{"formula": "TaHfSi2C4", "sg": "P3m1", "xc": "WC", "V/N [Å³/atom]": 12.7}
{"formula": "GaY2Sb4", "sg": "P-4m2", "xc": "optPBE-vdW", "V/N [Å³/atom]": 28.1}
{"formula": "Li10N3Br", "sg": "P-6m2", "case": "under biaxial strain of +1% in the (0001) plane", "xc": "r²SCAN", "V/N [Å³/atom]": 13.2}
{"formula": "HfZr3N4", "sg": "Pmm2", "xc": "SevenNet-0 (machine-learned potential)", "V/N [Å³/atom]": 12.1}
{"formula": "Bi4S3O4", "sg": "Amm2", "xc": "LDA", "V/N [Å³/atom]": 18.3}
{"formula": "Zr4CN3", "sg": "R-3m", "case": "at a pressure of 6 GPa", "xc": "vdW-DF3-opt1", "V/N [Å³/atom]": 11.9}
{"formula": "AgAuY", "sg": "Cmcm", "xc": "r²SCAN", "V/N [Å³/atom]": 21.5}
{"formula": "BiScS3", "sg": "P21/m", "xc": "PBE0", "V/N [Å³/atom]": 26.2}